Simulation summary

Ta-Cu compound TaCu3 [P4/mmm]
functional: DFT (r2SCAN)
energy of formation: 0.05 eV per atom

VO5As [P4/n]
functional: r2SCAN+U
energy of formation: -1.82 eV per atom

Ba2Mn2TiSi2O9(PO4) [P-1]
functional: r2SCAN+U
energy of formation: -2.97 eV per atom

Te2Se [C2]
functional: r2SCAN+D3
energy of formation: -0.02 eV per atom